{"compound": "TaKS₄", "space_group": "No. 15", "method": "r²SCAN+rVV10", "field gradient Vzz (K) [×10²¹ V/m²]": -0.85, "field gradient's asymmetry (K)": 0.49, "quadrupole coupling size (K) [MHz]": 1.25, "highest NQR line (K) [MHz]": 0.647, "field gradient Vzz (Ta) [×10²¹ V/m²]": -20.5, "field gradient's asymmetry (Ta)": 0.88}
{"compound": "Al₃GdEuO₇", "space_group": "No. 4", "method": "DFT-r2SCAN", "field gradient Vzz (Eu) [×10²¹ V/m²]": -20.5, "field gradient's asymmetry (Eu)": 0.19, "quadrupole coupling size (Eu) [MHz]": 447, "highest NQR line (Eu) [MHz]": 133, "field gradient Vzz (Gd) [×10²¹ V/m²]": -20.4, "field gradient's asymmetry (Gd)": 0.22}
{"compound": "Sn₂La₆TeSe₃", "space_group": "No. 12", "method": "r²SCAN+rVV10", "field gradient Vzz (Te) [×10²¹ V/m²]": -3.86, "field gradient's asymmetry (Te)": 0.90}
{"compound": "PaCr₂Na₃Te₆", "space_group": "No. 12", "method": "r²SCAN+rVV10", "field gradient Vzz (Cr) [×10²¹ V/m²]": -0.43, "field gradient's asymmetry (Cr)": 0.42, "quadrupole coupling size (Cr) [MHz]": 1.57, "highest NQR line (Cr) [MHz]": 0.806}
{"compound": "V₆CrSb₃O₂₄", "space_group": "No. 146", "method": "r²SCAN+U", "field gradient Vzz (Cr) [×10²¹ V/m²]": -0.21, "field gradient's asymmetry (Cr)": 0.00, "quadrupole coupling size (Cr) [MHz]": 0.767, "highest NQR line (Cr) [MHz]": 0.383}
{"compound": "Ga₂InCdSr", "space_group": "No. 119", "method": "DFT-r2SCAN", "field gradient Vzz (In) [×10²¹ V/m²]": -8.56, "field gradient's asymmetry (In)": 0.00, "quadrupole coupling size (In) [MHz]": 160, "highest NQR line (In) [MHz]": 26.6, "field gradient Vzz (Ga) [×10²¹ V/m²]": -1.80, "field gradient's asymmetry (Ga)": 0.69}
{"compound": "GaSr₂BaO", "space_group": "No. 123", "method": "r²SCAN+rVV10", "field gradient Vzz (Ba) [×10²¹ V/m²]": -9.17, "field gradient's asymmetry (Ba)": 0.47, "quadrupole coupling size (Ba) [MHz]": 52.4, "highest NQR line (Ba) [MHz]": 27.1, "field gradient Vzz (Sr) [×10²¹ V/m²]": -10.2, "field gradient's asymmetry (Sr)": 0.08}
{"compound": "Sr2Ag6Sn", "space_group": "P-3m1", "method": "DFT-r2SCAN", "field gradient Vzz (Sr) [×10²¹ V/m²]": -0.39, "field gradient's asymmetry (Sr)": 0.00, "quadrupole coupling size (Sr) [MHz]": 2.86, "highest NQR line (Sr) [MHz]": 0.476, "field gradient Vzz (Ag) [×10²¹ V/m²]": 5.63, "field gradient's asymmetry (Ag)": 0.62}